Simulation summary

In7GaAs6Sb2 (space group Pm, #6), neutral In vacancy defect (site 2 of 7), 32 atoms per supercell, pure elements as reference by GGA-PBEsol (remark: doubtful) → defect formation enthalpy ΔH_f 2.24 eV
Rh2AgSe4 (rhodium silver selenide) (space group I4_1/amd, #141), neutral Rh self-interstitial, 28 atoms per supercell, pure elements as reference by r2SCAN+rVV10 (remark: doubtful: it includes the strain energy of another functional's geometry) → defect formation enthalpy ΔH_f 0.87 eV